First-principles data

crystal; system; method; remark; Bader charge of the attacked Sr [e]; Bader charge of the leaving O [e]; Bader charge of the molecule's Cl [e]; Bader charge of the transferred H [e]
SrTiO3 with an amorphous structure; reaction Sr-O + HCl → Sr-Cl + H-O of one molecule with one Sr-O bond, at one 2.44 Å bond picked for a low product, with the attacked Sr bonded to 7 O, and the leaving O to 1 Ti and 3 Sr at angles of 100°, 105° and 111° to the bond, in the product; r²SCAN+rVV10; "a learned potential made the glass; other bonds change too; the molecule splits at another bond first; the attacked bond doesn't fully break"; 1.62; -1.34; -0.81; 0.61